formula  symmetry  theory  result  experiment
SrCu₂B₂C  I4/mmm  r²SCAN  net spin moment 0.00 Bohr magnetons per atom  -
Ca4YAs3  I4/mcm  GGA-PBE  formation enthalpy -1.02 eV per atom  -
MgCoNi  Amm2  r²SCAN  theoretical density 6.03 g cm⁻³; energy relative to competing phases 27 meV/atom; energy of cohesion 3.77 eV per atom; density of states at the Fermi level 0.63 per eV per atom  -
BeSO₄  Pc  r²SCAN  formation enthalpy -1.98 eV per atom  BeSO4 (I-4): formation enthalpy -286 kcal/mol, or -2.067 eV/atom (298 K)